K2Ge2O3 [I213] was studied in G0W0 from r2SCAN, where its calculated difference between the direct and fundamental G0W0 band gaps without excitonic effects equals 0.05 eV.
Within r2SCAN+rVV10, the sodium barium tin telluride Na2BaSnTe4 [I-42m, tetragonal] (face: (0 0 1)) is found to have a proportion of the equilibrium crystal habit covered by {001} faces of 15 %.
Ba2ZnO2Cl2 [I4/mmm, tetragonal] was studied in DFT (r2SCAN), where its net spin moment equals 0.00 μB per atom.
The (001) facet of rubidium thallium fluoride RbTlF2 [P4/nmm, tetragonal] was studied in r2SCAN+rVV10, where its surface energy per unit area equals 0.22 J/m2.